{"formula": "regular Si-Si bond with added 2 F near the interface of SiO2 on Si0.75Ge0.25(001) strained to Si", "case": "depth in Si0.75Ge0.25 = 1.5 Å, relative to interface 1", "xc": "TASK", "remark": "one site in one model; shallow levels aren't counted; includes a wider rearrangement of the stack; its depth differs with its charge", "stable charge across the gap of Si0.75Ge0.25 [e]": 0.00}